First-principles data

CsCl-type RuAl with a Σ19 (116)[1-10] symmetric tilt grain boundary / DFT-PBEsol (remark: not checked against measurements) / interfacial energy of the grain boundary: 1.582 J/m2
(530) symmetrical tilt boundary (Σ = 17, [001] axis) in f.c.c. Rh / DFT-r2SCAN (remark: this method missed its lab check) / specific grain boundary energy: 1.605 J/m2 / interface excess volume per area: 0.34 Å